DFT results

1. AuSnBi2(100) (Pmmn, No. 59), 5.9 Å slab: r2SCAN+SOC (remark: doubtful) electronic DOS in a window of about ±0.2 eV centered on the Fermi energy 0.592 states/eV per atom
2. Pd5Al6 (C2/m), (110) surface, 11.0 Å film: vdW-DF3-opt1 electronic DOS in a window of about ±0.2 eV centered on the Fermi energy 0.458 states/eV per atom
3. Ag3GaAl2(010) (Pmmn, No. 59), 13.1 Å slab: r2SCAN meta-GGA electronic DOS in a window of about ±0.2 eV centered on the Fermi energy 0.228 states/eV per atom
4. CuZnBi (Cmcm), sheet, 1 layer: HSE06+D3(BJ) electronic DOS in a window of about ±0.2 eV centered on the Fermi energy 0.202 states/eV per atom
5. CaNi2SiAs(100) (I4mm, No. 107), 7.9 Å slab: BLYP electronic DOS in a window of about ±0.2 eV centered on the Fermi energy 0.603 states/eV per atom
6. RaMnSbF (P4/nmm, No. 129): HSE03 (remark: not the ground state) electronic DOS in a window of about ±0.2 eV centered on the Fermi energy 0.179 states/eV per atom, DOS spin polarization near EF -57.07 %, maximum atom-resolved spin moment 4.472 Bohr magnetons
7. Ni5Cu(110) (P4/mmm, No. 123), 3.5 Å slab: PBEsol+SOC electronic DOS in a window of about ±0.2 eV centered on the Fermi energy 1.719 states/eV per atom, maximum atom-resolved spin moment 0.714 Bohr magnetons, maximum magnitude of the site-projected orbital moment 0.074 Bohr magnetons
8. Pt2AuZn6(001) (C2/m, No. 12), 15.7 Å slab: HSE12s electronic DOS in a window of about ±0.2 eV centered on the Fermi energy 0.188 states/eV per atom
9. Mg2LaPt (Cmcm, No. 63): mBEEF electronic DOS in a window of about ±0.2 eV centered on the Fermi energy 0.545 states/eV per atom
10. LaNb2Al4(100) (I4/mmm, No. 139), 10.5 Å slab: HSE06 hybrid DFT electronic DOS in a window of about ±0.2 eV centered on the Fermi energy 0.486 states/eV per atom
11. CaYPd4Al2(11-20) (P-6m2, No. 187), 10.8 Å slab: DFT-LDA electronic DOS in a window of about ±0.2 eV centered on the Fermi energy 0.546 states/eV per atom
12. Au5Ag, (10-10)-oriented film, ~9 Å thick ({11-20} of the parent hexagonal lattice), outermost Au replaced by Ni: r2SCAN meta-GGA electronic DOS in a window of about ±0.2 eV centered on the Fermi energy 0.563 states/eV per atom, DOS spin polarization near EF -57.32 %, maximum atom-resolved spin moment 0.984 Bohr magnetons
13. CoPtNi2 (I4/mmm, No. 139): PBEsol+SOC electronic DOS in a window of about ±0.2 eV centered on the Fermi energy 1.352 states/eV per atom, maximum atom-resolved spin moment 1.740 Bohr magnetons, maximum magnitude of the site-projected orbital moment 0.085 Bohr magnetons
14. LaRh2P2(100) (P4/nmm, No. 129), 12.5 Å slab: r2SCAN+SOC electronic DOS in a window of about ±0.2 eV centered on the Fermi energy 0.354 states/eV per atom
15. InGa3N2As2 (Cm): r2SCAN+D3(BJ) electronic DOS in a window of about ±0.2 eV centered on the Fermi energy 0.157 states/eV per atom
16. Zr3Ti2N5(010) (Immm, No. 71), 6.7 Å slab: HSE12s (remark: doubtful) electronic DOS in a window of about ±0.2 eV centered on the Fermi energy 0.363 states/eV per atom